| Formula | Space group | System | Method | Computed E$_{g}$ [eV] | measured |
|---|---|---|---|---|---|
| Mo$_{3}$TiC$_{2}$N$_{2}$ | No. 139 | - | r2SCAN+SOC | 0.00 | - |
| rhombohedral NaRhF6 | R-3, no. 148 | -2.4% equibiaxial strain in (0001), other strain components zero | AM05 | 0.00 | - |
| zincblende CdS | - | - | HISS | 2.57 | band gap 2.4 eV (zincblende, 300 K, direct) |
| strontium tantalum niobium fluoride (Sr$_{2}$TaNbF$_{14}$) | No. 6 | +0.75% biaxial strain in the (001) plane | r2SCANh | 6.49 | - |